Simulation summary

Formula; Space group; Case; Functional; Remark; Result
GeWSe₄; P2/m; on the lattice of SnWSe4; vdW-DF; -; D(E) averaged from about 0.2 eV below to about 0.2 eV above EF 0.352 states/eV per atom
HfZrCN; R3m; -; LAK; -; "D(E) averaged from about 0.2 eV below to about 0.2 eV above EF 0.216 states/eV per atom; ⟨vF⟩ 9.231 10⁵ m/s"
AgNi2Sn; Pmm2; -; DFT-PBEsol; -; "crystal density 10.01 g/cm3; mean nearest-neighbor separation 2.647 Å; unit-cell edge length a 4.343 Å; lattice parameter b 5.388 Å; lattice parameter c 4.877 Å; average distance from the Ni site to its 12 nearest neighbors 2.717 Å"
WMoSe4; -; sheet, +2.25% uniaxial strain along a shortest lattice vector, other dimensions held; GLLB-SC; -; theoretical Eg^dir 2.010 eV
AlP; P63mc; on the lattice of AlAs; DFT-PBEsol; -; "second-order elastic constant C33 125.3 GPa; second-order elastic constant C44 36.83 GPa"
Sr₂CuO₄; I4/mmm; +3% uniaxial strain along [001]; rSCAN; doubtful; D(E) averaged from about 0.2 eV below to about 0.2 eV above EF 0.268 states/eV per atom
HfNbMo₂; P2/m; -; DFT-PBEsol; -; lowest optical-branch frequency at the BZ center (negative for an imaginary mode) 120.0 1/cm
Nb₂TaCo₃; Cm; -; DFT-r2SCAN; doubtful: it includes the strain energy of another functional's geometry; formation energy per atom 0.11 eV/atom
Ba₂TiSnO₆; P4/mmm; -1.6% biaxial strain in the (100) plane; DFT-PBEsol; -; "energy difference ΔE with respect to the unstrained lattice 7.874 meV per atom; avg. in-plane stress (+ = tension) -5.841 GPa"
GeSi3; P3m1; -; DFT-HSE06; -; theoretical Eg^dir 1.275 eV
Sn2GeSeTe2; P-3m1; -; DFT-PBE; without LO-TO splitting; highest phonon wavenumber at q = 0 (without LO–TO splitting) 152 1/cm
TiSi₂C₃; I4̄m2; -2% biaxial strain in the (001) plane; DFT-PBE; -; "unit-cell edge length a 3.101 Å; lattice parameter c 13.89 Å; crystal density 3.482 g/cm3; mean nearest-neighbor separation 1.911 Å; shortest Ti–neighbor distance in the first coordination shell 2.018 Å; first-shell Ti bond distance (max.) 2.018 Å"